crystal	symmetry	case	functional	remark	result
gas-phase ligand-exchange intermediate (reactants WH3(O)Cl + BH3, products WH4(O) + BH2Cl)	-	singlet, with both the old and the new bonds	ωB97X-D3(BJ)	-	length of the W–Cl bond that is cleaved in the reaction 2.49 Å; tungsten-chlorine bond order from Mayer analysis for the bond that the reaction breaks 0.48; length of the B–H bond that is cleaved in the reaction 1.28 Å; boron-hydrogen bond order from Mayer analysis for the bond that the reaction breaks 0.65; W-H internuclear distance for the bond formed in going from reactants to products 1.94 Å; Mayer bond order of the new W–H bond made by the reaction 0.30
HfH(NH2)F* → HfHF* + NH2* on Hf/N-terminated HfN(100)	-	-	rev-vdW-DF2	this method puts whole depositions too far uphill	Δ_rE for separately adsorbed species 0.79 eV
zinc-blende CdTe	F-43m	Pb(Cd), net spin 1 μB at charge +1 and 0 μB at charge 0	r²SCAN	from an extrapolated curve; such barriers missed their lab check, and real ones can be far lower	classical hole capture barrier at charge 0 from the configuration coordinate diagram 0.01 eV
reaction 9 Cu(P(CH3)3)(acac)(g) + 13 Al(CH3)3(g) → Cu9Al4(s) + 9 Al(acac)(CH3)2(g) + 9 P(CH3)3(g) + 21 CH3(g)	-	acac: acetylacetonate	ωB97M(2) with measured sublimation enthalpies and rev-vdW-DF2's formation energy of the solid	the same calculation in ωB97M-V missed its lab check	Δ_rH(298 K) 16.07 eV
hafnon (HfSiO4)	-	Re(Hf)	r²SCAN	the spin is unsure	number of unpaired electrons in the -3 charge state 0.0; on-site magnetic moment of Re in the +2 charge state, integrated over the PAW sphere 0.78 μ_B; on-site magnetic moment of Re in the +1 charge state, integrated over the PAW sphere 1.64 μ_B; on-site magnetic moment of Re in the 0 charge state, integrated over the PAW sphere 2.53 μ_B; on-site magnetic moment of Re in the -1 charge state, integrated over the PAW sphere 3.41 μ_B; on-site magnetic moment of Re in the -2 charge state, integrated over the PAW sphere 0.95 μ_B
zinc-blende ZnTe	-	V(Zn), in its lowest form at each charge	HSE	not checked against measurements	(-1/-2) level relative to the valence band maximum 0.46 eV; dε(-1/-2)/dP, referenced to the VBM -5 meV/GPa; pressure derivative of the (-1/-2) level depth below the conduction-band minimum 114 meV/GPa
hydroxylated monoclinic ZrO2(-111) surface (4.5 bridging OH/nm²)	-	C atom (bonded to 3 H and N; C-N 1.42 Å) of intact adsorbed Ta(NMe2)5, coverage 0.75 per nm²	HSE06 ΔSCF on r2SCAN+rVV10 geometries	its lab check passed, but had no case like this; at best metastable, as a reacted form is lower; a bond of the surface opens	E_B(C 1s) (adsorbate-free surface E_vac = 0, calibrated to one experimental line) 289.82 eV
transition state of the gas-phase ligand exchange Hf(N(CH3)2)4 + SiH2I2 → Hf(N(CH3)2)3I + SiH2IN(CH3)2	-	singlet path	ωB97X-D3(BJ)	-	distance between the Si and N atoms of the bond being made 1.88 Å; Mayer bond order of the incipient Si···N bond 0.75